r2SCAN+rVV10 predicts that an isolated Cu adatom on W(110) with 25% In in the top layer (remark: the added element's arrangement is assumed) has a nearest-neighbour distance to W at the saddle point for the most facile hop of 2.37 Å, an elevation above the unadsorbed surface's outermost atom at the activated state of the easiest hop of 1.56 Å, a Bader charge at the transition state for the most favourable hop of -0.11 e and an absolute Hirshfeld spin moment of the adatom at the saddle point of the easiest hop of 0.00 Bohr magnetons.